Calculated properties

SbAsTe3 (Pnma) was studied in r²SCAN+D4, where its volume equals 32.5 Å3/atom.
Within r²SCAN+rVV10, bcc Y (remark: the magnetic order is undecided) is found to have a maximum local magnetic moment of 0.26 Bohr magnetons, a magnetic polarization J of 0.17 T, a magnitude of the spin polarisation P at the Fermi energy of 29 % and an energy change from FM to the most stable non-FM ordering of 2.6 meV per magnetic atom.